Computed values

The etch step (*Si)2(*SiH)Si• + CHF3(g) → (*Si)2(*SiH)SiF + CHF2(g) (the dangling bond taking F from CHF3) on H/Si(100)-(2×1) with H-Si-Si-H dimers (simulation cell of 1.18 nm²) was studied in RPBE//r²SCAN+rVV10 (remark: r2SCAN+rVV10 missed its lab check on barriers; semilocal DFT tends to lower or remove radicals' barriers), where its forward barrier from the adsorbed state equals 1.00 eV, its ΔE‡ measured from the separated reactants equals 1.17 eV, its reverse barrier from the adsorbed products equals 1.31 eV and its overall activation energy (maximum energy rise from any state to any later state, desorption included) equals 1.17 eV. The etch step (*O)SiCl3 + HCl(g) → *OH + SiCl4(g) (HCl breaking the last Si-O back bond; once the site has reacted with 2 HCl) on chlorine-covered α-cristobalite SiO2(101) at 4.9 Cl atoms/nm² (simulation cell of 1.63 nm²) was studied in HSE06-D3(BJ)//r²SCAN+rVV10 (remark: r2SCAN+rVV10 missed its lab check on barriers), where its forward barrier from the adsorbed state equals 1.47 eV, its ΔE‡ measured from the separated reactants equals 1.24 eV, its reverse barrier from the adsorbed products equals 1.20 eV and its overall activation energy (maximum energy rise from any state to any later state, desorption included) equals 1.47 eV.